Computed values

orthorhombic NaCdSb (Pnma, No. 62) (biaxial ε∥ = +1.6%, (001) plane) was studied in MACE-MPA-0 (machine-learned potential), where its lowest Γ-point phonon frequency excluding acoustic modes (imaginary reported as negative) equals 36.52 cm^-1.

Within LAK, monoclinic Sn2OF5 (C2/m, No. 12) is found to have a calculated minimum vertical band gap of 2.889 eV.

NiAs-type CrTe (P63/mmc) (spins ferromagnetic) was studied in LDA, where its magnetization M equals 1.88 μB/atom. As measured, CrTe (hexagonal pyrrhotite structure, P63/mmc) has a saturation moment per atom of 1.2 μB (0 K).

orthorhombic ordered PbCdSe0.5Te1.5 (Pmmm, No. 47) was studied in PBEsol, where its ΔHf equals -0.32 eV atom⁻¹.

Within SevenNet-l3i5 (machine-learned potential), tetragonal ordered KTa0.5Nb0.5Se3 (P4/mmm, No. 123) is found to have a lowest Γ-point phonon frequency excluding acoustic modes (imaginary reported as negative) of -119.4 cm^-1.

Within MACE-MPA-0 (machine-learned potential), orthorhombic Fe2Co3Pt (Cmmm, No. 65) is found to have a lowest Γ-point phonon frequency excluding acoustic modes (imaginary reported as negative) of -33.37 cm^-1.

orthorhombic Fe3NiB2 (Cmcm, No. 63) (biaxial ε∥ = -1%, (001) plane) was studied in LDA, where its magnetization M equals 1.02 μB/atom.

rhombohedral ordered Hg0.5Zn0.5Te (R3m, No. 160) (biaxial ε∥ = +2%, (0001) plane) was studied in PET-OMAD-S (machine-learned potential), where its lowest Γ-point phonon frequency excluding acoustic modes (imaginary reported as negative) equals 26.15 cm^-1.

trigonal HfWN2 (P-3m1, No. 164) (biaxial ε∥ = +1%, (10-10) plane) was studied in PBEsol, where its cell length c equals 5.893 Å, its volumetric mass density equals 14.98 g cm⁻³, its mean nearest-neighbour (NN) spacing equals 2.216 Å, its minimum first-shell distance around W equals 2.199 Å, its distance from W to its farthest first-shell neighbor equals 2.200 Å and its lattice strain Δd/d0 of the (10-10) planes equals -0.763 %.

Within PBE+D3(BJ), trigonal ordered W0.25Mo0.75SSe (P3m1, No. 156) (+2% biaxial (0001) strain at constant perpendicular cell length) is found to have an electron effective mass m* of 0.58 m₀.

Within PBE, hexagonal ordered Ta0.5Nb0.5C (P-6m2, No. 187) is found to have a ΔHf of -0.48 eV atom⁻¹.

Within PBE+D3(BJ), monoclinic ordered MoSe1.75Te0.25 (Pm, No. 6) (biaxial ε∥ = +1.5%, (001) plane) is found to have a cell length a of 5.799 Å, a cell length b of 3.351 Å, a cell length c of 12.79 Å, a volumetric mass density of 7.110 g cm⁻³, a mean nearest-neighbour (NN) spacing of 2.551 Å and a minimum first-shell distance around Se of 2.531 Å.

rhombohedral Sc3Ga3WO12 (R3, No. 146) (in the In3Ga3WO12 lattice) was studied in revTPSS (remark: doubtful), where its electron effective mass m* equals 4.31 m₀.

Within LDA, rhombohedral CrAlC (R-3m, No. 166) is found to have a calculated energy gap of 0.00 eV.

PbGeO2 (P4mm) was studied in rev-vdW-DF2, where its lowest Γ-point phonon frequency excluding acoustic modes (imaginary reported as negative) equals 47.68 cm^-1.

Within PET-OMat-S (machine-learned potential), Al6SbAs5 (P3m1) (remark: without LO-TO splitting) is found to have a highest phonon wavenumber at q = 0 (without LO–TO splitting) of 372 cm^-1.